Computed values

Task: estimate the rev-vdW-DF2//r²SCAN+rVV10 result for the reaction Al(CH3COO)2* + F* → Al vacancy + AlF(CH3COO)2(g) at a top Al atom (originally bonded to 3 F and 3 O) on fluorinated α-Al2O3(0001), with 10.2 F per nm² (in a rebuilt form of the surface, 1.37 nm² cell) (remark: not checked against measurements; the surface has many rebuilt forms, and lower ones may exist).
Answer: E_des of the etch product 5.49 eV

Task: estimate the RPBE//r²SCAN+rVV10 result for the etch step F(g) → F (on the site's own Ge), with the surface's Ge-F parted, and Si-F formed (the first reaction of F• near the Ge-Si back bond of (*Si)GeF3; once the site has reacted with 2 F2) on Si0.5Ge0.5(100)-(2×1) with its dimer atoms each bearing one F (initial Ge site coordination: 3 F at 1.70/1.74/1.75 Å + 1 Si at 2.38 Å, A_cell = 1.22 nm²) (remark: not checked against measurements; its electronic state is in doubt; one random arrangement of the alloy).
Answer: reaction energy ΔE_r from the isolated reactants to the product -3.35 eV

Task: estimate the harmonic transition-state theory on optB88-vdW//rev-vdW-DF2 result for the reaction CH3CH2OH* → CH3CH2O* + H* on Rh(111) precovered with 3.0 CH2CHCH2 per nm² (1.01 nm² cell) (remark: the same calculation in rev-vdW-DF2 missed its lab check on clean surfaces' barriers; any barrier to entering the layer is left out).
Answer: log₁₀ of the reaction probability per gas-surface collision at 300 °C, without blocking by the layer -2.5

Q: What does PBEsol on HSE06 geometries give for a N dopant on an O site paired with Cu in an interstitial position in baddeleyite-type hafnium dioxide (charge +1, spin 1/2, on the O site with 3 Hf at a mean 2.08 Å, about C1 symmetry, nucleus: Cu with 1 N at 1.90 Å, 3 O at 1.94 to 1.95 Å and 2 Hf at 2.52 to 2.54 Å, part of the defect and with the most spin) (remark: not checked against measurements)?
A: The ⁶³Cu quadrupole coupling constant C_Q is -2.38 MHz.